{"compound": "TaGe2", "space_group": "P6222", "system": "(11-20) surface, 6.6 Å film", "method": "r2SCAN", "WF [eV]": 4.23}